Simulation summary

HSEsol predicts that the (100) Co2YGe2 surface (#129) (film 8.0 angstroms in thickness) has a calculated electronic band gap of 0.00 eV.